crystal	functional	remark	ΔrE for separately adsorbed species [eV]
the reaction CO* → C* + O* on Si-terminated IrSi(011) (axes b < a < c)	RPBE//rev-vdW-DF2	not checked against measurements	1.94